First-principles data

| Crystal | Symmetry | Theory | Result | lab value |
|---|---|---|---|---|
| chalcopyrite CdSiAs2 | - | G₀W₀@r²SCAN | one-shot GW band gap 1.58 eV | band gap 1.55 eV (chalcopyrite) |
| Gd24YGa7O48 | Cm, no. 8 | HSE06 | calculated energy band gap 5.23 eV | - |
| LaIrSiN | P4/nmm, no. 129 | r2SCAN | calculated density 9.35 g/cm3; E_hull (compound itself excluded from the hull) -86 meV/atom; cohesive energy of the solid 6.54 eV/atom; total DOS at the Fermi energy 0.26 per eV per atom | - |
| Re3Pd (21-30) | P63/mmc, no. 194 | r2SCAN | work function Φ 4.63 eV | - |